At the r²SCAN level, Zr3Rh2PdAl3 (P-62m) shows a closest Pd–Al contact distance of 2.55 Å, a closest Rh–Al contact distance of 2.71 Å and a closest Zr–Rh contact distance of 2.79 Å.

At the r2SCAN+U level, AgMnAuO4 (Imma) shows an energy above the convex hull of 112 meV/atom, a mass density of 7.97 g/cm³ and a formation energy E_f calculated with spin–orbit coupling (SOC) of -0.856 eV/atom.

According to r²SCAN, SrAgZn2F8 (I-4) has a linear pressure coefficient of E_g of -0.5 meV/GPa, a calculated V(dE_g/dV) of 0.04 eV, a calculated direct-gap volume deformation potential a_V of 0.29 eV, a normalized volume derivative of the magnetic moment, (V/M)(dM/dV) of 0.03 and a bulk modulus (K) of 67.1 GPa.

According to r2SCAN+U, BaMn2(PO4)2 (I41/acd) has a Ba 5p orbital occupancy per atom of 5.9, a centre of gravity of the occupied Ba 5p states with respect to the top of the valence band of -11.22 eV, a Mn 3d orbital occupancy per atom of 5.2, a centre of gravity of the occupied Mn 3d states with respect to the top of the valence band of -2.28 eV, a P 3p orbital occupancy per atom of 1.0 and a centre of gravity of the occupied P 3p states with respect to the top of the valence band of -6.02 eV.

According to r2SCAN+rVV10, Ra4Fe2S4I5 (I4/m) has a Ra-site V_zz of -8.22 ×10²¹ V/m², an EFG asymmetry parameter η at the Ra site of 0.57, a Fe-site V_zz of 7.86 ×10²¹ V/m², an EFG asymmetry parameter η at the Fe site of 0.42, a S-site V_zz of -4.71 ×10²¹ V/m² and an EFG asymmetry parameter η at the S site of 0.07.

According to r²SCAN, NiCu (Pnma) has a N_3d(E_F) of Ni in states/(eV·Ni atom) of 1.94 and a N_3d(E_F) of Cu in states/(eV·Cu atom) of 0.24.

At the r²SCAN level, LaPdBN (P4/nmm) shows a volume-normalized absorption cross section of a small nanosphere in water (400–700 nm) of 22 μm²/μm³ and a volume-normalized absorption cross section of a small nanosphere in water (700–1350 nm) of 13 μm²/μm³.

According to r²SCAN, Ca2Zn4GeSi3 (P-4m2) has an ε_2^inter(0.5 eV) of 36, an ε_2^inter(0.75 eV) of 27, an ε_2^inter(1 eV) of 13, an ε_2^inter(1.25 eV) of 8.7, an ε_2^inter(1.5 eV) of 7.4 and an ε_2^inter(2 eV) of 18.